DFT results

[hybrid DFT (HSE06)] C_i near the SiO₂/4H-SiC(1-100) interface, 0.6 Å into the amorphous SiO2 from interface 2, bonded to 1 O + 1 Si at charge +2, bonded to 3 Si at charge -2 (remark: one site in one model): net spin moment of the cell at charge +2 = 0.00 Bohr magnetons, distance from the C atom to its nearest bonded neighbor, O, in the +2 charge state = 1.112 Å, IAO partial charge on C (charge state +2) = 0.34 e
[hybrid DFT (HSE06)] zinc-blende gallium(III) antimonide, Cr(Ga), in its lowest form at each charge (remark: not checked against measurements): thermodynamic transition level ε(0/-1) relative to the valence band maximum at a hydrostatic volumetric strain of -1.5% = 0.199 eV, thermodynamic transition level ε(0/-1) relative to the valence band maximum at a hydrostatic volumetric strain of +1.5% = 0.187 eV, thermodynamic transition level 0/-1 above the valence band edge for -2% biaxial strain on (001), in the most stable defect orientation = 0.187 eV, thermodynamic transition level (0/-1) relative to the valence band maximum, uniaxial stress along [110] giving -1% strain, energetically preferred orientation = 0.135 eV, thermodynamic transition level (0/-1) relative to the valence band maximum, uniaxial stress along [110] giving +1% strain, energetically preferred orientation = 0.178 eV
[PBEsol on HSE06 geometries] zircon (ZrSiO₄), P(Si)-N(O) complex, charge -1, spin 1/2, about C1 symmetry, nucleus: O with 1 Si at 1.61 Å and 2 Zr at 2.19 to 2.22 Å, 2.22 Å from the atom with the most spin (remark: this charge is never the stable one; the sign means little, as η is near 1): nuclear quadrupole coupling constant of ¹⁷O = -2.45 MHz
[r2SCAN+rVV10] clean AlN(11-20), neutral Sb atom on N's site, 1.07 nm² cell (remark: includes a rearrangement of the surface; its k-points omit Γ, so the gap may be too wide): E_HOMO − E_vac of the slab with Sb in the top atomic layer = -5.72 eV, lowest unoccupied level of the slab with antimony in the top atomic layer, relative to vacuum = -2.56 eV, E_HOMO (vs. vacuum), Sb in the first subsurface atomic layer = -4.75 eV, lowest unoccupied level of the slab with antimony in the second atomic layer, relative to vacuum = -2.55 eV
[RPBE-D3//r2SCAN+rVV10] H₂O₂ on the bare (111) surface of bixbyite Y₂O₃, coverage 0.52 per nm², reacted: split into O2H (on Y) and H (on O), 1 O-H bond opened (remark: other products may be lower): reactive adsorption energy E_ads vs. gas-phase adsorbate (more negative = stronger binding) = -2.38 eV
[HSE06 on r2SCAN+rVV10 geometries] Pca2₁ ZrO₂ with La on 6.25% and Nb on 6.25% of the cation sites, (001) film at -2% biaxial strain, one quasi-random Zr28La2Nb2O64 cell, lowest unconstrained path found for polarization reversal in 32 formula units (remark: not checked against measurements): polarization reversal barrier = 15.8 meV per formula unit
[HSE06-D3//r2SCAN+rVV10] O3 adsorbed on bare tetragonal SrTiO3(001), SrO-ended, coverage 0.83 per nm², reacted: split into O (on O and Sr) and O2 (on Sr), 1 O-O bond opened (remark: the real surface's reconstruction is left out; other products may be lower): reactive adsorption energy E_ads vs. gas-phase adsorbate (more negative = stronger binding) = -1.76 eV
[RPBE] a single Fe adatom on Mo(211) (remark: the same calculation in r2SCAN+rVV10 missed its lab check on barriers): minimum activation energy for surface diffusion by hopping = 0.432 eV, Ea (exchange mechanism, adatom with surface atom) = 1.367 eV
[ωB97M-V/SMD//B3LYP-D4 with no outer waters] aqueous [Zn(C₇H₄O₃)(H₂O)₄] complex, octahedral, singlet, ligand bound by 1 carboxyl O and 1 phenolic O; ligand, in any protonation state: salicylate: Wiberg bond order between Zn and the ligand's phenolic O = 0.16, WBI(Zn–O_carboxyl) = 0.14, min. Zn–O(aqua) Wiberg bond order (WBO) = 0.09, WBI_max(Zn–OH₂) = 0.10
[DFT (r2SCAN)] amorphous multicomponent oxide with In, Ga and Zn cations in a mole ratio of 3:1:1, O atom (bonded to 3 In, 1 Ga and 1 Zn; 3.99 Å from the defect) at an O vacancy holding one H (charge +1; as H on metal; the missing O was bonded to 4 In; nearest metals In at 2.1 Å, In at 2.3 Å, In at 2.3 Å, In at 2.5 Å and In at 3.1 Å) (remark: not checked against measurements; a learned potential made the glass; without the cell's charged background, about 0.2 eV higher per unit of positive charge; with the core hole its sign may differ): O 1s binding energy shift in the initial-state approximation, relative to the O mean in the pristine film = 0.13 eV, initial-state ΔBE(O 1s) vs. the same atom without the defect = 0.05 eV
[RPBE//r2SCAN+rVV10] α-cristobalite SiO₂(101) surface with 4.9 single silanol groups/nm², reaction O-H* + BCl3 + NH3 → O-BCl2* + NH3·HCl (first ligand exchange), 1.63 nm² cell (remark: r2SCAN+rVV10 missed its lab check on barriers; a higher saddle may lie on the way; the saddle covers only a later part of the step): activation barrier from the start of the path = 0.17 eV, barrier height measured from the separated reactants = -1.07 eV
[DD-PBE0 on HSE06 geometries] MgO (space group Fm-3m), Ga on Mg's site, charge 0, spin 1/2, about Oh symmetry, nucleus: Ga with 6 O at 2.16 to 2.19 Å, part of the defect and with the most spin (remark: this charge is never the stable one; the isotropic part lacks core polarization): A_iso(⁶⁹Ga) = 8649 MHz, ⁶⁹Ga anisotropic hyperfine parameter b (A∥ = a + 2b) = 0.00 MHz
[HISS] β-gallium sesquioxide, V(O)-S(O) complex, on the O site with 3 Ga neighbours at a mean 1.91 Å and the O site with 4 Ga neighbours at a mean 2.01 Å, net spin 1 μB at charge +3 and 0 μB at charge +2 (remark: one charge is never the lowest (negative U); the same atoms are lower as another defect; the pair isn't bound at some charges; the host also self-traps holes; such values missed their lab check): E_abs for hole photoemission to the valence band from q = +3 (vertical) = 2.43 eV
[ωB97M-V with measured sublimation enthalpies and rev-vdW-DF2's formation energy of the solid] the reaction 3 Ni(tmeda)Cl2(g) + 1/2 [AlCl3]2(g) + 9/2 H2(g) → Ni3Al(s) + 3 tmeda(g) + 9 HCl(g), tmeda: tetramethylethylenediamine (remark: this method missed its lab check): ΔH_298K for the reaction = 5.54 eV
[r2SCAN+rVV10] adsorbate-free Ta(110), surface Ta atom (bonded to 10 Ta, and to Ga of the adsorbate; level with the adsorbate-free surface's top heavy atom; one of 3 alike) beside the adsorbed product of the step GaMe3 → GaMe2* + Me*, coverage 0.81 per nm² (remark: the product may have lower forms): shortest Ta–Ta bond length = 2.78 Å, d_max(Ta–Ta) = 3.33 Å, Ta(surface)-Ga(adsorbate) bond distance = 3.25 Å
[HSE06 on r2SCAN geometries] amorphous In-Zn oxide (In:Zn = 1:1), H atom (neighbours Zn at 1.60 Å (which has 3 O), In at 2.02 Å (5 O); nearest O at 2.38 and 2.69 Å) at interstitial H (charge -1; as H on metal; nearest metals Zn at 1.6 Å, In at 2.0 Å, Zn at 2.4 Å, Zn at 2.7 Å and Zn at 3.1 Å) (remark: such values missed their lab check, which had only other elements; a learned potential made the glass; usually not the lowest form at this charge; includes a lasting rearrangement of the glass): ²H NMR quadrupolar coupling parameter C_Q = 0.059 MHz, ηQ = 0.27